Simulation summary

| Compound | Space group | System | Functional | Result |
|---|---|---|---|---|
| Cl3K2Na | P-3m1 | neutral interstitial hydrogen atom (H_i), 24 atoms/cell | PBE | maximum change in position of a host atom 0.043 Å |
| BrY | P-3m1 | - | PBEsol | D(E) averaged from about 0.4 eV below to about 0.4 eV above EF 1.011 states/eV per atom |